Calculations on ZrIn2 (Pnma) with r2SCAN yield a Zr 4d partial density of states at the Fermi level per eV per Zr atom of 0.70, an In 5s partial density of states at the Fermi level per eV per In atom of 0.022 and an In 5p partial density of states at the Fermi level per eV per In atom of 0.14.

Calculations on Ca2Ni4Ga3Ge (P-4m2) with r2SCAN yield a Ca 3d partial density of states at the Fermi level per eV per Ca atom of 0.39, a Ni 3d partial density of states at the Fermi level per eV per Ni atom of 0.58, a Ga 4s partial density of states at the Fermi level per eV per Ga atom of 0.063, a Ga 4p partial density of states at the Fermi level per eV per Ga atom of 0.48, a Ge 4s partial density of states at the Fermi level per eV per Ge atom of 0.029 and a Ge 4p partial density of states at the Fermi level per eV per Ge atom of 0.51.

Calculations on BaPd2Ga2 (I4/mmm) with r2SCAN yield a Ba 5d partial density of states at the Fermi level per eV per Ba atom of 0.50, a Pd 4d partial density of states at the Fermi level per eV per Pd atom of 0.25, a Ga 4s partial density of states at the Fermi level per eV per Ga atom of 0.088 and a Ga 4p partial density of states at the Fermi level per eV per Ga atom of 0.62.

With r2SCAN, we obtain for CuZn3Ga (Cmcm) a Cu 3d partial density of states at the Fermi level per eV per Cu atom of 0.054, a Zn 3d partial density of states at the Fermi level per eV per Zn atom of 0.008, a Ga 4s partial density of states at the Fermi level per eV per Ga atom of 0.067 and a Ga 4p partial density of states at the Fermi level per eV per Ga atom of 0.27.

Calculations on Mg4PdPtSi2 (P-6m2) with r2SCAN yield a Pd 4d partial density of states at the Fermi level per eV per Pd atom of 0.15, a Pt 5d partial density of states at the Fermi level per eV per Pt atom of 0.15 and a Si 3p partial density of states at the Fermi level per eV per Si atom of 0.44.

With r2SCAN, we obtain for Ti4ZnBi (Cmmm) a Ti 3d partial density of states at the Fermi level per eV per Ti atom of 0.65, a Zn 3d partial density of states at the Fermi level per eV per Zn atom of 0.011, a Bi 6s partial density of states at the Fermi level per eV per Bi atom of 0.007 and a Bi 6p partial density of states at the Fermi level per eV per Bi atom of 0.051.

With r2SCAN, we obtain for PaOsSn (P-62m) a Pa 6d partial density of states at the Fermi level per eV per Pa atom of 0.25, a Pa 5f partial density of states at the Fermi level per eV per Pa atom of 0.63, an Os 5d partial density of states at the Fermi level per eV per Os atom of 0.098, a Sn 5s partial density of states at the Fermi level per eV per Sn atom of 0.010 and a Sn 5p partial density of states at the Fermi level per eV per Sn atom of 0.047.

With r2SCAN, we obtain for La2PdGe (P21/m) a La 5d partial density of states at the Fermi level per eV per La atom of 0.39, a La 4f partial density of states at the Fermi level per eV per La atom of 0.057, a Pd 4d partial density of states at the Fermi level per eV per Pd atom of 0.088, a Ge 4s partial density of states at the Fermi level per eV per Ge atom of 0.017 and a Ge 4p partial density of states at the Fermi level per eV per Ge atom of 0.29.

Calculations on TaV3Ru4 (R-3m) with r2SCAN yield a Ta 5d partial density of states at the Fermi level per eV per Ta atom of 0.31, a V 3d partial density of states at the Fermi level per eV per V atom of 1.36 and a Ru 4d partial density of states at the Fermi level per eV per Ru atom of 0.43.

Calculations on NbV5Ir2 (P-4m2) with r2SCAN yield a Nb 4d partial density of states at the Fermi level per eV per Nb atom of 0.33, a V 3d partial density of states at the Fermi level per eV per V atom of 0.57 and an Ir 5d partial density of states at the Fermi level per eV per Ir atom of 0.21.

With r2SCAN, we obtain for CaScIr (P4/nmm) a Ca 3d partial density of states at the Fermi level per eV per Ca atom of 0.18, a Sc 3d partial density of states at the Fermi level per eV per Sc atom of 0.28 and an Ir 5d partial density of states at the Fermi level per eV per Ir atom of 0.15.

With r2SCAN, we obtain for BaAlGe (P-6m2) a Ba 5d partial density of states at the Fermi level per eV per Ba atom of 0.76, an Al 3p partial density of states at the Fermi level per eV per Al atom of 0.32, a Ge 4s partial density of states at the Fermi level per eV per Ge atom of 0.019 and a Ge 4p partial density of states at the Fermi level per eV per Ge atom of 0.17.

With r2SCAN, we obtain for Ir4PdGa5 (P4/mmm) an Ir 5d partial density of states at the Fermi level per eV per Ir atom of 0.23, a Pd 4d partial density of states at the Fermi level per eV per Pd atom of 0.12, a Ga 4s partial density of states at the Fermi level per eV per Ga atom of 0.063 and a Ga 4p partial density of states at the Fermi level per eV per Ga atom of 0.098.

With r2SCAN, we obtain for Sc5Ta (Amm2) a Sc 3d partial density of states at the Fermi level per eV per Sc atom of 0.87 and a Ta 5d partial density of states at the Fermi level per eV per Ta atom of 0.70.

Calculations on Ti6Pd5Sb (Cmmm) with r2SCAN yield a Ti 3d partial density of states at the Fermi level per eV per Ti atom of 1.04, a Pd 4d partial density of states at the Fermi level per eV per Pd atom of 0.22, a Sb 5s partial density of states at the Fermi level per eV per Sb atom of 0.022 and a Sb 5p partial density of states at the Fermi level per eV per Sb atom of 0.16.

Calculations on half-Heusler MgNiSb with r2SCAN yield a Ni 3d partial density of states at the Fermi level per eV per Ni atom of 0.59, a Sb 5s partial density of states at the Fermi level per eV per Sb atom of 0.026 and a Sb 5p partial density of states at the Fermi level per eV per Sb atom of 0.60.